Calculated properties

| Compound | Symmetry | System | Theory | Remark | Calculated bandgap energy [eV] | experimental value |
|---|---|---|---|---|---|---|
| MgZrPd$_{2}$ | P4/mmm, No. 123 | - | PBEsol | - | 0.0 | - |
| B$_{2}$Al$_{3}$As$_{4}$Sb | Imm2, No. 44 | - | PBEsol | doubtful: the gap is so narrow that the bands may be crossed or inverted | 0.0 | - |
| Rb$_{2}$BaSn$_{2}$Se$_{4}$ | C2/m, No. 12 | - | HSE06 | - | 1.2 | - |
| Sc8BiSbTe6 | Fmm2 | -2% uniaxial strain along [010] | HSE06 | - | 0.0 | - |
| ordered In$_{0.25}$Ga$_{0.75}$As$_{0.25}$Sb$_{0.75}$ | P3m1, No. 156 | - | PBEsol | - | 0.0 | - |
| Na$_{2}$GeI$_{4}$ | I4/mmm, No. 139 | - | GW (G₀W₀@HSE06) | - | 1.6 | - |
| Au$_{2}$In$_{4}$Sn | I4mm, No. 107 | uniaxially strained by -3.6% along [001] | r2SCAN | - | 0.0 | - |
| platinum (Pt) | Im-3m, No. 229 | - | HSE06 | - | 0.0 | Pt (phase not stated): band gap 0 eV (a metal, no gap) |
| Sn2Ge3Se2Te3 | Imm2 | +3% uniaxial strain along [001], other dimensions held | r2SCAN | - | 0.2 | - |
| SrRhAs | P2$_{1}$3, No. 198 | - | rev-vdW-DF2 | - | 0.0 | - |
| SrLiP | P6$_{3}$/mmc, No. 194 | - | DD-RSH-CAM | - | 2.0 | - |
| Ni5Si | Cmmm | +1.6% biaxial strain in the (001) plane | r2SCAN | - | 0.0 | - |
| YAu$_{5}$Al$_{2}$ | I4/mmm, No. 139 | - | HSE06 | - | 0.0 | - |
| Pt$_{2}$Si$_{3}$ | P6$_{3}$/mmc, No. 194 | biaxial ε$_{∥}$ = +3%, (10-10) plane | AM05 | - | 0.0 | - |
| Ag8Al2P | C2/m | - | r2SCAN | - | 0.0 | - |
| ZrNbNi$_{2}$Ge$_{2}$ | Pmn2$_{1}$, No. 31 | - | r2SCAN | - | 0.0 | - |